HCHO on amorphous SiO2 with 4.1 OH/nm², coverage 0.69 per nm², reacted: its O on 1 Si, its C on 1 O, inserted into a surface bond, and in the surface 1 Si-O bond opened; rev-vdW-DF2//r²SCAN+rVV10 (remark: the same calculation in r2SCAN+rVV10 missed its lab check; one small patch, and a learned potential made the glass; the surface is metastable, as it has a lower form; other products may be lower); reactive chemisorption energy, gas-phase reference (negative = exothermic): -1.49 eV